DFT results

| Crystal | Space group | Method | Remark | Result |
|---|---|---|---|---|
| Bi₅InLa₈ | I4̄, tetragonal | r2SCAN+rVV10 | - | nearest-neighbour La–In distance 3.23 Å; nearest-neighbour La–Bi distance 3.27 Å |
| AgAu2GeTe4 | I-42m | r2SCAN+rVV10 | - | formation enthalpy -0.01 eV atom⁻¹ |
| Bi₂La₆AsTe₃ | C2/m, monoclinic | r2SCAN+rVV10 | - | unsigned quadrupole coupling constant (QCC) of As 10.1 MHz; maximum arsenic nuclear quadrupole resonance (NQR) frequency 5.38 MHz |
| AgLaSb | P6₃/mmc, hexagonal | r2SCAN+rVV10 | - | average Bader charge of La 1.54 e; average Bader charge of Ag -0.52 e; average Bader charge of Sb -1.02 e |
| OsBa₃O₇ | P4/mbm, tetragonal | DFT (r2SCAN) | - | in-plane (ab) hole effective mass 1.7 m_0; hole mass parallel to the c-axis 1.6 m_0 |
| Tl₃HgNa₄ | P4̄m2, tetragonal | DFT (r2SCAN) | - | electronic DOS at the Fermi energy 0.23 per eV per atom |
| WGaBiO₆ | P3̄1c, trigonal | DFT (r2SCAN) | - | average Bader charge of Bi 2.12 e; average Bader charge of Ga 2.04 e; average Bader charge of W 3.14 e; average Bader charge of O -1.22 e |
| HfS2 | R-3m | r2SCAN+rVV10 | - | ΔE(VB1–VB2) 0.01 eV |
| Na₃CmF₈ | I4/mmm, tetragonal | DFT (r2SCAN) | - | hyperbolic window width 0.31 eV; interband ε2 averaged over 800–2500 nm 1.8 |
| Zn₂NbHf₂ | C2/m, monoclinic | DFT (r2SCAN) | - | bare plasma frequency ωpl 3.34 eV; root-mean-square Fermi velocity 3.40 ×10⁵ m/s; figure of merit ρ0λ 16.2 ×10⁻¹⁶ Ω m²; lowest plasma frequency ωp 2.75 eV; plasma frequency along the direction where it is highest 3.81 eV; ρλ product along the best axis 12.5 ×10⁻¹⁶ Ω m² |
| PdRhZr₂ | Amm2, orthorhombic | DFT (r2SCAN) | - | average volume per atom 18.5 Å³/atom |
| SrFeSbO5 | C2/c | r2SCAN+U | elastically unstable | calculated density 5.22 g/cm³ |